S6Ta2W, 2D form / r²SCAN / electronic density of states near the Fermi level (within about 0.4 eV): 0.478 states/eV per atom
vanadium(III) oxybromide (VOBr) (Pmmn), 2D form, layer count 2 / PBE+D3(BJ) / electronic density of states near the Fermi level (within about 0.2 eV): 0.771 states/eV per atom / spin polarisation in the vicinity of the Fermi level: 100 % / highest spin moment of any atom: 1.886 Bohr magnetons
CoPtNi (P3m1), (11-20) surface, 6.5 Å film / GGA-PBEsol / work function: 4.8 eV
C2Zr3(0001) (R-3c), 5.4 Å thin film / GGA-PBE / work function: 4.1 eV
rock-salt SrSe (Fm-3m), (110) surface, 11.0 Å film / r²SCAN / surface energy γ: 0.8 J/m²
NRuW(100) (P4/nmm), 5.7 Å thin film / PBE+rVV10L (remark: doubtful: the cells may differ in a second way, such as a distortion that only some of them made, so their differences needn't come from the stated change) / electronic density of states near the Fermi level (within about 0.2 eV): 0.872 states/eV per atom
Al2InN3 (P3m1) / TASK / theoretical widest DOS gap near the Fermi level E_F: 1.889 eV / theoretical energy gap between occupied and unoccupied states: 1.889 eV
trigonal tellurium(0001) (P3121), 9.9 Å thin film / GGA-PBE / surface energy γ: 0.3 J/m²
alpha-tin monoxide (P4/nmm), 2D form, layer count 4 / vdW-DF-C09 / cleavage energy E_cl: 0.6 J/m²
GeSn3O8 (P2/m) / rigid-ion Morse (force field) / B_0: 229 GPa
AlIn2Sb3(100) (I-4m2), 6.8 Å thin film / PBE+D3(BJ) / ionization potential: 4.5 eV
MoGeSi (I4mm) / PET-MAD-S 1.6 (machine-learned potential) / modulus of rigidity (Hill average): 163.2 GPa / Young's modulus E in the Hill approximation: 374.1 GPa / C11: 349.1 GPa / C12: 99.28 GPa / C13: 70.54 GPa / C33: 407.0 GPa